Calculated properties

crystal & symmetry & case & method & result \\
\hline
RuSeTe & Pmn21 & - & DFT-HSE06 & average volume per atom 20.3 Å3/atom \\
TlNdTe2 & R-3m & temperature: 300 & Boltzmann equation in r2SCAN+rVV10 & Tr(κL)/3 at 300 K from DFT (r2SCAN) and the Boltzmann transport equation 1.27 W m-1 K-1; lattice thermal conductivity along the least conductive direction at 300 K (BTE, r2SCAN) 1.15 W m-1 K-1; max/min LTC anisotropy at 300 K (DFT-r2SCAN + BTE) 1.15; mode-averaged phonon linewidth normalized by frequency at 300 K in r2SCAN with van der Waals corrections 3.4 %; Wigner coherence term as a fraction of the total lattice thermal conductivity at 300 K (r2SCAN, Boltzmann transport) 5.66 % \\